Calculated properties

aqueous-phase reaction between Si(CH$_{3}$)(OSiH$_{3}$)$_{3}$ and HF forming SiF(CH$_{3}$)(OSiH$_{3}$)$_{2}$ and SiH$_{3}$(OH), in pure water, 1 M undissociated molecules, continuum solvation only by ωB97M-V/C-PCM//B3LYP-D4 (remark: checked against only a few measurements) → Δ$_{r}$G(25 °C) -27.6 kJ mol⁻¹
reaction H$_{2}$O$_{2}$ + Ge(OH)$_{3}$(NHGe(OH)$_{3}$) → Ge(OH)$_{3}$(OOH) + Ge(OH)$_{3}$(NH$_{2}$) in aqueous solution, in pure water, 1 M undissociated molecules, continuum solvation only by PBE0-D3(BJ)/SMD//B3LYP-D4 (remark: checked against only a few measurements) → Δ$_{r}$G(25 °C) 1.8 kJ mol⁻¹
the aqueous reaction NH2OH + Si(OH)3(OSiF(OH)2) → SiF(OH)2(ONH2) + Si(OH)4, undissociated molecules at 1 mol/L in pure water, no explicit solvent by LC-ωPBE-D3(BJ)/SMD//B3LYP-D4 (remark: checked against only a few measurements) → Δ$_{r}$G(25 °C) 21.2 kJ mol⁻¹
aqueous-phase reaction between H$_{2}$O and Ge(GeH$_{3}$)$_{3}$(SiH$_{2}$OH) forming SiH$_{2}$(OH)$_{2}$ and GeH(GeH$_{3}$)$_{3}$, in pure water, 1 M undissociated molecules, continuum solvation only by DLPNO-CCSD(T)/CBS//B3LYP-D4 plus ωB97M-V/SMD solvation (remark: checked against only a few measurements) → Δ$_{r}$G(25 °C) -84.1 kJ mol⁻¹